Simulation summary

r2SCAN meta-GGA run on V3C (Cmcm), S substituting for C, 1 in 6 finished: unit cell dimension a = 3.008 Å, b-axis lattice constant = 8.526 Å, cell parameter along the c axis = 6.883 Å, ⟨d⟩ from the doped site to its 9 NNs = 2.343 Å, relative change in volume per atom = 2.910 %
r2SCAN meta-GGA run on orthorhombic Ag2PdO2 (silver palladium oxide) (#71), N atom occupying an O lattice site, 12.5% N finished: unit cell dimension a = 3.020 Å, b-axis lattice constant = 4.511 Å, cell parameter along the c axis = 9.963 Å, ⟨d⟩ from the doped site to its 4 NNs = 2.096 Å, relative change in volume per atom = -0.523 %
r2SCAN meta-GGA run on orthorhombic YScN2 (yttrium scandium nitride) (#65) finished: unit cell dimension a = 4.724 Å, b-axis lattice constant = 14.07 Å, cell parameter along the c axis = 4.724 Å
r2SCAN meta-GGA run on monoclinic CuH2O6Se2 (#14) (remark: not the ground state) finished: unit cell dimension a = 5.852 Å, b-axis lattice constant = 7.328 Å, cell parameter along the c axis = 8.575 Å
rVV10 run on monoclinic Hf3SnS8 (hafnium tin sulfide) (#10), vanadium atom occupying a Hf lattice site (site 1 of 2), 1 in 6 finished: unit cell dimension a = 5.821 Å, b-axis lattice constant = 3.650 Å, cell parameter along the c axis = 12.75 Å, ⟨d⟩ from the doped site to its 6 NNs = 2.456 Å, relative change in volume per atom = -2.319 %
HSE06 hybrid DFT run on GaAl2P2Sb (Cm) finished: unit cell dimension a = 13.34 Å, b-axis lattice constant = 4.023 Å, cell parameter along the c axis = 5.695 Å, mass density = 3.690 g/cm^3, average nearest-neighbor distance = 2.414 Å, conventional-cell β = 115.2 degrees
r2SCAN meta-GGA run on Mn3N2 (P4/mmm), Ge substituting for Mn (5-fold site), 1 in 24 finished: unit cell dimension a = 2.972 Å, cell parameter along the c axis = 12.06 Å, ⟨d⟩ from the doped site to its 5 NNs = 2.051 Å, relative change in volume per atom = 1.082 %
DFT (PBEsol) run on TiCoNi2Al2 intermetallic, (010)-oriented film, about 12 Å thick (on the ordered crystal's own axes) finished: unit cell dimension a = 2.865 Å, b-axis lattice constant = 4.068 Å, average nearest-neighbor distance = 2.457 Å, geometric thickness (center to center of the outermost atoms) = 10.36 Å
r2SCAN meta-GGA run on wolframite-type InVO4 (P2/c), Ni substituting for V, 1 in 4 finished: unit cell dimension a = 4.715 Å, b-axis lattice constant = 5.591 Å, cell parameter along the c axis = 4.970 Å, ⟨d⟩ from the doped site to its 6 NNs = 1.862 Å, relative change in volume per atom = -0.690 %
r2SCAN+rVV10 run on SrTlSCl (R3m), Se substituting for S, 1 in 7 finished: unit cell dimension a = 4.265 Å, cell parameter along the c axis = 23.26 Å, ⟨d⟩ from the doped site to its 6 NNs = 3.069 Å, relative change in volume per atom = 0.863 %
r2SCAN meta-GGA run on monoclinic PtPdNi2Ge4 (platinum palladium nickel germanide) (#6), Zn atom occupying a Pt lattice site, 1 in 4 finished: unit cell dimension a = 5.533 Å, b-axis lattice constant = 3.540 Å, cell parameter along the c axis = 6.060 Å, ⟨d⟩ from the doped site to its 10 NNs = 2.716 Å, relative change in volume per atom = 0.362 %
r2SCAN meta-GGA run on Ga7AlN5As3 (Cm) finished: unit cell dimension a = 23.88 Å, b-axis lattice constant = 3.457 Å, cell parameter along the c axis = 6.005 Å
r2SCAN meta-GGA run on tetragonal BeZn3S4 (beryllium zinc sulfide) (#121), Hg atom occupying a Zn lattice site (site 1 of 2), 1 in 15 finished: unit cell dimension a = 5.295 Å, cell parameter along the c axis = 10.50 Å, ⟨d⟩ from the doped site to its 4 NNs = 2.528 Å, relative change in volume per atom = 1.354 %
r2SCAN meta-GGA run on orthorhombic Fe3O4 (iron oxide) (#63), Si atom occupying a Fe lattice site (site 1 of 2), 1 in 18 (remark: not the ground state; doubtful: the cells may differ in a second way, such as a distortion that only some of them made, so their differences needn't come from the stated change) finished: unit cell dimension a = 2.928 Å, b-axis lattice constant = 9.702 Å, cell parameter along the c axis = 9.724 Å, ⟨d⟩ from the doped site to its 6 NNs = 1.819 Å, relative change in volume per atom = 0.648 %
r2SCAN meta-GGA run on cubic Nb3Rh intermetallic (#223), Li atom occupying a Nb lattice site, 1 in 24 finished: unit cell dimension a = 5.133 Å, ⟨d⟩ from the doped site to its 14 NNs = 2.968 Å, relative change in volume per atom = -0.887 %
r2SCAN meta-GGA run on monoclinic Al2GaPSb2 (#8), Si atom occupying a P lattice site, 1 in 6 finished: unit cell dimension a = 13.92 Å, b-axis lattice constant = 4.168 Å, cell parameter along the c axis = 5.980 Å, ⟨d⟩ from the doped site to its 4 NNs = 2.423 Å, relative change in volume per atom = 0.560 %